HfTiCN (R3m) by r2SCAN => total magnetic moment per atom 0.0 μB per atom
Mo4ZnSnB4 (C222, no. 21) by r2SCAN => total magnetic moment per atom 0.0 μB per atom
CeTh7O16 (Fm-3m, no. 225) by r2SCAN => total magnetic moment per atom 0.0 μB per atom
Ga36AsN35 (P3m1, no. 156) by r2SCAN => total magnetic moment per atom 0.0 μB per atom
LiNbO3-type LiReO3 by r2SCAN => total magnetic moment per atom 0.0 μB per atom
Zn8Ti12N9 (P-3, no. 147) by r2SCAN => total magnetic moment per atom 0.0 μB per atom
stannite Cu2ZnGeS4 (I-42m) by r2SCAN => total magnetic moment per atom 0.0 μB per atom
Cs5H4 (P-3m1, no. 164) by r2SCAN => total magnetic moment per atom 0.0 μB per atom
HfTi2Nb2Sn2B8 (P-6m2, no. 187) by r2SCAN => total magnetic moment per atom 0.0 μB per atom
LiV26N27 (P-6m2, no. 187) by r2SCAN => total magnetic moment per atom 0.0 μB per atom
Sc2PtSi6 (Cmmm, no. 65) by r2SCAN => total magnetic moment per atom 0.0 μB per atom
Pt2In2O7 (Fd-3m, no. 227) by r2SCAN => total magnetic moment per atom 0.0 μB per atom
YICl2 (Cmcm, no. 63) by r2SCAN+rVV10 => total magnetic moment per atom 0.0 μB per atom
Rb2Ba2SeS2 (R-3m, no. 166) by HSE06 => total magnetic moment per atom 0.0 μB per atom
Au3VTe4 (P-43m, no. 215) by r2SCAN+rVV10 => total magnetic moment per atom 0.0 μB per atom
Bi2Ge3Se6 (R3m, no. 160) by r2SCAN+rVV10 => total magnetic moment per atom 0.0 μB per atom
Cu5Zn4Si (I4/mmm, no. 139) by r2SCAN => total magnetic moment per atom 0.0 μB per atom
CuTiSe2 (R3m) by r2SCAN (remark: the magnetic order is undecided) => total magnetic moment per atom 0.2 μB per atom
Ge7Si9 (P1) by r2SCAN => total magnetic moment per atom 0.0 μB per atom
Na4Sn3GeP4 (P3m1, no. 156) by r2SCAN+rVV10 => total magnetic moment per atom 0.0 μB per atom
Yb2Ta6C7 (P-3m1) by r2SCAN => total magnetic moment per atom 0.0 μB per atom
Co16Ir3 (P-3m1) by r2SCAN (remark: the magnetic order is undecided) => total magnetic moment per atom 1.6 μB per atom
CaTi2O4 (Cmcm) by r2SCAN+U => total magnetic moment per atom 0.0 μB per atom
BaLa22ThOTe47 (P1, no. 1) by r2SCAN => total magnetic moment per atom 0.0 μB per atom